DFT results

Formula  Case  Theory  Remark  Quadrupole coupling C_Q of ⁶⁷Zn [MHz]
underdense amorphous InGaZnO4 of density 5.24 g/cm³  Zn atom (bonded to 4 O at 1.86 to 2.39 Å), pristine, quenched model 1  LAK on r2SCAN geometries  such values missed their lab check; a learned potential made the glass  41.5